According to LDA, zinc-blende CdS in F-43m has an energy relative to wurtzite of 0.95 meV per atom.